Computed values

Fe₂HfSr₃O₉ [P-3m1] | PBEsol+U | maximum atom-resolved spin moment 3.583 μB
CrRbI₃ [C2/m], (100) slab, 13.6 Å film | GGA-PBEsol | maximum atom-resolved spin moment 3.712 μB
NpOI [P4/nmm], sheet, 3 layers | LDA+U | maximum atom-resolved spin moment 4.022 μB
Cs2P2MnSe6 [P21/c] | GGA-PBEsol | maximum atom-resolved spin moment 4.338 μB
Fe₂CuAgO₄ [P-6m2] | BEEF-vdW (remark: doubtful: the moment doesn't fit the electron count, so bands are partly filled on this k-mesh) | maximum atom-resolved spin moment 3.945 μB
thortveitite-type scandium pyrosilicate, Re incorporated on the Sc sublattice, 1 in 8 | GGA-PBEsol (remark: doubtful: two programs disagree under PBEsol) | maximum atom-resolved spin moment 1.191 μB
orthorhombic perovskite sodium iron trifluoride, (001) slab, 8.1 Å film | HISS | maximum atom-resolved spin moment 3.619 μB
nickelous oxide (NiO) [R-3m] | PBEsol+SOC | maximum atom-resolved spin moment 1.261 μB | maximum absolute local orbital moment 0.123 μB [measured: ordered moment = 2 μB (rhombohedral, for Ni, neutron diffraction)]
Ni₅Pd₄Fe₄, film with its surfaces parallel to the (100) planes, about 9 Å thick (on the ordered crystal's own axes), with Pt for the outermost Fe | HISS | maximum atom-resolved spin moment 3.501 μB
CrRbSe₂ [P-3m1] | HSE | maximum atom-resolved spin moment 3.209 μB
CuMoO4-III [P-1] | TASK (remark: not the ground state) | maximum atom-resolved spin moment 0.662 μB
PdMnO₄ [P2₁/c] | MS1 | maximum atom-resolved spin moment 2.627 μB
MnAgBr₃ [C2/m], (010) slab, 12.2 Å film | r2SCAN+rVV10 (remark: doubtful: the result may have an error that comes from the set-up or the analysis) | maximum atom-resolved spin moment 4.619 μB
vanadium(IV) oxyfluoride (VOF₂) [Imm2], ultrathin sheet, 3 layers | HSE06+D3 | maximum atom-resolved spin moment 1.079 μB
Rb2LiTiCl6 [P-3m1], (10-10) surface, 18.1 Å film | SOGGA | maximum atom-resolved spin moment 0.856 μB
CrNa₃H₆ [R-3] | r2SCAN+rVV10 | maximum atom-resolved spin moment 2.283 μB
NdVO4 [I41/amd] | HSE | maximum atom-resolved spin moment 2.902 μB
magnesium aluminium oxide spinel, Mo incorporated on the Al sublattice, 1 in 16 | r2SCAN+rVV10 (remark: doubtful: differences from other cells or methods may come from unequal k-meshes, smearings or other settings) | maximum atom-resolved spin moment 1.909 μB
Al₅InSb₆ [P3m1], neutral Al vacancy defect (site 1 of 5), 48-atom cell | r²SCAN | maximum atom-resolved spin moment 0.251 μB
OsCdF₆ [R-3], neutral Cd vacancy defect, 32-atom cell | GGA-PBEsol (remark: doubtful: differences from other cells or methods may come from unequal k-meshes, smearings or other settings) | maximum atom-resolved spin moment 1.365 μB
K2VCl3F [Immm], (010) surface, 7.3 Å film | HSE (remark: not the ground state) | maximum atom-resolved spin moment 2.427 μB
Ca5VO6 [C2/m] | GGA-PBEsol (remark: not the ground state) | maximum atom-resolved spin moment 2.244 μB
rubidium iron molybdate (RbFeMo₂O₈) [P-3], (10-10) slab, 4.9 Å film | HSE (remark: not the ground state) | maximum atom-resolved spin moment 2.623 μB
FeK₂GeTe₄ [I-42m] | GGA-PBEsol | maximum atom-resolved spin moment 3.240 μB